Calculated properties

Within LAK on r2SCAN geometries, an In atom (bonded to 4 O and 1 H; to 4 O without the defect; 1.92 Å from the defect) at interstitial H (charge -1; as H on metal; nearest metals In at 1.8 Å, In at 1.9 Å, Zn at 2.6 Å, Ga at 2.8 Å and In at 3.4 Å) in amorphous InGaZnO4 with a low mass density of 5.24 g cm⁻³ (remark: such values missed their lab check, which had only other elements; a learned potential made the glass; usually not the lowest form at this charge; includes a lasting rearrangement of the glass) is found to have a quadrupole coupling C_Q of ¹¹⁵In of 205 MHz.